First-principles data

Compound & Space group & System & Theory & Remark & Density of states within about 0.2 eV of the Fermi level [states/eV per atom] \\
\hline
TiAs2-type hafnium diantimonide & - & (010) facet, 3.7-Å-thick slab & DFT-PBEsol & doubtful & 0.988 \\
Ru3Co & P63/mmc & - & vdW-DF3-opt1 & - & 0.945 \\
PdAgZnIn & F-43m & (110) surface, 4.5 Å film & DFT-PBEsol & - & 0.503 \\
monoclinic V6C5 & C2/m & (110) surface, 4.2 Å film & DFT-HSE06 & - & 0.351 \\
IrRhZn4Si2 & P-6m2 & (11-20) surface, 8.1 Å film & DFT (LDA) & - & 0.296 \\
Al2Cu3Hf2Ni & P3m1, no. 156 & (11-20) facet, 4.1-Å-thick slab & r²SCAN+rVV10 & - & 0.690 \\
Bi3Se2Te2 & C2/m, no. 12 & - & DFT-HSE06 & - & 0.314 \\
CoGe2In3Sc3 & P-62m, no. 189 & - & DFT-HSE06 & - & 0.241 \\